Computed values

## Ge₂Si₆Ta₂VW in I4mm
revTPSS results
remark: doubtful: it includes the strain energy of another functional's geometry
energy of mixing ΔE_mix (reference states: WTaGeSi₃ and VTaGeSi₃, both in space group P4mm): -6.311 meV per atom